Calculated properties

| compound | space group | system | theory | result |
|---|---|---|---|---|
| IrPt4 | I4/m | - | HSE06 | V/N 14.9 Å^3/atom |
| AgIrY2C | P4/mmm | - | rMS-RPBEl | theoretical energy band gap 0.00 eV |
| rock-salt SnTe | Fm-3m | -2.25% uniaxial strain along [001], other dimensions held | r2SCAN | strain-induced change in total energy 7.702 meV/atom; stress along the uniaxial loading direction (positive for tension) -3.350 GPa |
| Sn4PdCo2 | R-3m | - | PBEsol | V/N 18.5 Å^3/atom |